Computed values

r²SCAN run on KBa2Nb3O10 [P4/mmm] finished: electron effective mass = 0.45 m_e
r²SCAN+rVV10 run on Cs2AgCl5 [I4mm, No. 107] finished: electron effective mass = 6.70 m_e
r²SCAN+rVV10 run on SrGa4Te7 [Pmn2_1, No. 31] finished: electron effective mass = 0.46 m_e
r²SCAN run on Np2O2S [P-3m1, No. 164] finished: electron effective mass = 2.30 m_e
r²SCAN run on Zn2Ga2O5 [R3m, No. 160] finished: electron effective mass = 0.24 m_e
r²SCAN run on YCuW2O8 [P-1] finished: electron effective mass = 1.80 m_e
r²SCAN+rVV10 run on Rb5AuH4 [C2/m, No. 12] finished: electron effective mass = 0.49 m_e
r²SCAN run on AgInGeS3 [Cmcm, No. 63] finished: electron effective mass = 0.46 m_e